First-principles data

step in which adsorbed RuCl₄ and adsorbed AlH₃ react to give adsorbed AlH₃Cl and adsorbed RuCl₃ on Al/Ru-terminated RuAl(110); RPBE//rev-vdW-DF2 (remark: this method puts whole depositions too far uphill); ΔE_rxn (species adsorbed separately): 0.52 eV
bare Ta(110), reaction MoOCl4 → MoOCl3* + Cl* (dissociative adsorption), 1.23 nm² cell; rev-vdW-DF2//r2SCAN+rVV10 (remark: not checked against measurements; other bonds change too); reaction energy relative to the separated reactants: -8.20 eV